DFT (r2SCAN) predicts that Ag5(AsO4)Se (space group P4/nmm) has a bulk modulus of 65 GPa.

DFT (r2SCAN) predicts that LaNiPN (space group P4/nmm) has a bulk modulus of 158 GPa.

DFT (r2SCAN) predicts that Ba3(BO3)2 (space group Pnnm) has a bulk modulus of 69 GPa.

DFT (r2SCAN) predicts that In2TiO5 (space group Pnma) has a bulk modulus of 183 GPa.

r2SCAN+rVV10 predicts that Sn3TeSe8 (space group R-3m) has a bulk modulus of 30 GPa.

DFT (r2SCAN) gives Eu2ZnP2 (space group Cmc2_1) a bulk modulus of 55 GPa.

r2SCAN+rVV10 predicts that Rb2TaBr6 (space group Fm-3m) has a bulk modulus of 18 GPa.

DFT (r2SCAN) predicts that ScIrAl2 (space group Cmcm) has a bulk modulus of 122 GPa.

DFT (r2SCAN) predicts that Ta5VPt2 (space group P-4m2) has a bulk modulus of 234 GPa.

DFT (r2SCAN) predicts that ZrTaB4 (space group P6/mmm) has a bulk modulus of 278 GPa.

DFT (r2SCAN) predicts that HfNbMo6 (space group Amm2) has a bulk modulus of 233 GPa.

DFT (r2SCAN) gives Ti3NiSi3 (space group C2/m) a bulk modulus of 165 GPa.